DFT results

We ran r2SCAN+rVV10 on Zr<sub>2</sub>HfN<sub>4</sub> (space group Cmcm, #63) and found that its mass density is 8.19 g/cm^3, its energy above the convex hull of competing phases is 58 meV atom⁻¹ and its cohesive energy E<sub>c</sub> is 7.25 eV per atom. We ran r2SCAN+rVV10 on CsAlS2 (space group C2/c) and found that its mass density is 3.36 g/cm^3, its energy above the convex hull of competing phases is -74 meV atom⁻¹ and its cohesive energy E<sub>c</sub> is 4.23 eV per atom. We ran HSE on GaSm<sub>3</sub>O<sub>6</sub> (space group Cmc2<sub>1</sub>, #36) and found that its mass density is 7.20 g/cm^3 and its energy above the convex hull of competing phases is -13 meV atom⁻¹. When In<sub>2</sub>Mg<sub>5</sub>Sr (space group Immm, #71) is calculated with r²SCAN, the mass density is 3.42 g/cm^3, the energy above the convex hull of competing phases is 18 meV atom⁻¹, the cohesive energy E<sub>c</sub> is 2.11 eV per atom and the DOS at the Fermi level is 0.35 per eV per atom. When Pt<sub>2</sub>GdSi<sub>2</sub> (space group P4/nmm, #129) is calculated with r2SCAN+rVV10, the mass density is 11.68 g/cm^3, the energy above the convex hull of competing phases is -71 meV atom⁻¹, the cohesive energy E<sub>c</sub> is 6.39 eV per atom and the DOS at the Fermi level is 0.44 per eV per atom. When NbVInC (space group P-3m1) is calculated with GGA-PBEsol, the mass density is 7.86 g/cm^3, the energy above the convex hull of competing phases is 21 meV atom⁻¹ and the DOS at the Fermi level is 0.70 per eV per atom. When ScNi4Zn (space group F-43m) is calculated with r²SCAN, the mass density is 7.67 g/cm^3, the energy above the convex hull of competing phases is -32 meV atom⁻¹, the cohesive energy E<sub>c</sub> is 4.38 eV per atom and the DOS at the Fermi level is 0.59 per eV per atom. As measured, CaSnO3 (perovskite type, Pnma) has a density of 5.572 g/cm³ (X-ray cell volume). We ran rev-vdW-DF2 on CaSnO3 (space group R-3) and found that its mass density is 5.08 g/cm^3 and its energy above the convex hull of competing phases is -12 meV atom⁻¹.